We ran GGA-PBEsol on calcium-site scandium (Sc_{Ca}) in BaCaTe₄ (P4/nbm) (1 out of 8) and found that its substitution energy is 0.77 eV.
We ran r2SCAN+D3(BJ) on niobium-site tin (Sn_{Nb}) in NbVO₅ (C2/m) (1 out of 6) and found that its substitution energy is 5.92 eV.
When Be4Si3GeP2Sb2As4 (P1) is calculated with MACE-MPA-0 (machine-learned potential), the highest zone-centre vibration of the computed cell is 561.2 cm⁻¹ and the energy of mixing from Be2Ge2PSbAs2 and Be2Si2PSbAs2 in the P1 structure is -3.774 meV/atom.
When MoSi2-type HfPd₂ is calculated with HSE06, the theoretical band gap is 0.00 eV.
When Sr₂Ca₂Bi₂S (I4/mmm) is calculated with PET-MAD-S 1.6 (machine-learned potential), the elastic constant C44 is 21.49 GPa, the Poisson's ratio (Hill average) is 0.196, the longitudinal speed of sound in a polycrystal is 3.804 km/s, the transverse speed of sound in a polycrystal is 2.340 km/s and the elastic Debye temperature is 236.3 K.
We ran GGA-PBEsol on the (0 1 0) Ga₃Al₂P₂Sb₃ surface (Cm) (4.1 Å thin film) and found that its electron affinity is 3.77 eV.
When the (0 1 0) Sc₆NiGa₅ surface (Cmmm) (20.8 Å thin film) is calculated with r2SCAN+rVV10, the theoretical band gap is 0.00 eV.
When Mg4ZnGa (P4/mmm) is calculated with PET-OMat-S (machine-learned potential), the shear modulus (Hill average) is 16.67 GPa, the Young's modulus (Hill average) is 44.00 GPa, the elastic constant C11 is 58.23 GPa, the elastic constant C12 is 32.60 GPa, the elastic constant C13 is 34.07 GPa and the elastic constant C33 is 49.22 GPa.
We ran r2SCAN+SOC on the (112̄0) ZrAuGa surface (P6₃mc) (8.7 Å thin film) (remark: doubtful: it includes the strain energy of another functional's geometry) and found that its surface energy is 1.92 J/m2.
When the (0 0 1) Ca₂AsH surface (P4/nmm) (8.1 Å thin film) is calculated with HSE06, the theoretical band gap is 2.06 eV.
We ran r2SCAN+rVV10 on VCr8 (I4/mmm) and found that its density of states within about 0.2 eV of the Fermi level is 0.530 states/eV per atom.
When the (0 1 0) Y₆Bi₃TeSe₂ surface (C2/m) (6.4 Å thin film) is calculated with HSE06, the theoretical band gap is 0.00 eV.